(NH4)(N3) (Pmna): theory against experiment

Formation energy
- calculated, r2SCAN+rVV10: -0.081 eV/atom
- lab: 115 kJ/mol, or 0.149 eV/atom (formation enthalpy, solid, 298.15 K)

Density
- calculated, r2SCAN+rVV10: 1.43 g/cm³
- lab: 1.3459 g/cm³ (orthorhombic, F5_8)
- lab: 1346 kg/m³, or 1.346 g/cm³ (solid, 293 K)
- lab: 1.35 g/cm³ (solid)